First-principles data

hexagonal Mo3RbTe3 (P63/m) by r2SCAN+rVV10 -> interband contribution to ε2 at 3 eV 13, interband contribution to ε2 at 5 eV 10
tetragonal AuRh3La2Sb4 (P-4m2) by r2SCAN -> interband contribution to ε2 at 0.5 eV 46, interband contribution to ε2 at 0.75 eV 27, interband contribution to ε2 at 1 eV 25, interband contribution to ε2 at 1.25 eV 20, interband contribution to ε2 at 1.5 eV 16, interband contribution to ε2 at 2 eV 13
orthorhombic In2AuSe (Cmc21) by r2SCAN+rVV10 -> interband contribution to ε2 at 0.5 eV 4.7, interband contribution to ε2 at 0.75 eV 5.9, interband contribution to ε2 at 1 eV 11, interband contribution to ε2 at 1.25 eV 18, interband contribution to ε2 at 1.5 eV 22, interband contribution to ε2 at 2 eV 18
monoclinic AgPt2Sr2 (C2/c) by r2SCAN -> interband contribution to ε2 at 3 eV 9.0, interband contribution to ε2 at 5 eV 6.7
tetragonal InAu4Ag3 (I4/mmm) by r2SCAN -> interband contribution to ε2 at 3 eV 6.0, interband contribution to ε2 at 5 eV 3.8
orthorhombic Ir2MoGe3 (Pmc21) by r2SCAN -> interband contribution to ε2 at 0.5 eV 55, interband contribution to ε2 at 0.75 eV 39, interband contribution to ε2 at 1 eV 30, interband contribution to ε2 at 1.25 eV 23, interband contribution to ε2 at 1.5 eV 19, interband contribution to ε2 at 2 eV 15
rhombohedral In2Au15Sr2 (R-3m) by r2SCAN -> interband contribution to ε2 at 3 eV 8.5, interband contribution to ε2 at 5 eV 4.7
cubic CdNi4Dy (F-43m) by r2SCAN -> interband contribution to ε2 at 0.5 eV 60, interband contribution to ε2 at 0.75 eV 71, interband contribution to ε2 at 1 eV 48, interband contribution to ε2 at 1.25 eV 40, interband contribution to ε2 at 1.5 eV 34, interband contribution to ε2 at 2 eV 18
hexagonal Ni8ZrLaB2 (P6/mmm) by r2SCAN -> interband contribution to ε2 at 3 eV 11, interband contribution to ε2 at 5 eV 8.7
tetragonal Co2CeP2 (I4/mmm) by r2SCAN -> interband contribution to ε2 at 0.5 eV 23, interband contribution to ε2 at 0.75 eV 32, interband contribution to ε2 at 1 eV 40, interband contribution to ε2 at 1.25 eV 36, interband contribution to ε2 at 1.5 eV 28, interband contribution to ε2 at 2 eV 26
tetragonal PtPd2CaB (P4/mmm) by r2SCAN -> interband contribution to ε2 at 3 eV 8.0, interband contribution to ε2 at 5 eV 4.1
orthorhombic Am3Si4 (Immm) by r2SCAN -> interband contribution to ε2 at 3 eV 12, interband contribution to ε2 at 5 eV 10
orthorhombic In5NbHf6 (Cmmm) by r2SCAN -> interband contribution to ε2 at 3 eV 16, interband contribution to ε2 at 5 eV 9.6
hexagonal GaPd2Sc (P63/mmc) by r2SCAN -> interband contribution to ε2 at 3 eV 12, interband contribution to ε2 at 5 eV 6.5
Nb5GaSi2 (I4/mcm) by r2SCAN -> interband contribution to ε2 at 0.5 eV 77, interband contribution to ε2 at 0.75 eV 53, interband contribution to ε2 at 1 eV 38, interband contribution to ε2 at 1.25 eV 33, interband contribution to ε2 at 1.5 eV 27, interband contribution to ε2 at 2 eV 25
ThAl3 (P63/mmc) by r2SCAN -> interband contribution to ε2 at 0.5 eV 37, interband contribution to ε2 at 0.75 eV 39, interband contribution to ε2 at 1 eV 52, interband contribution to ε2 at 1.25 eV 48, interband contribution to ε2 at 1.5 eV 43, interband contribution to ε2 at 2 eV 32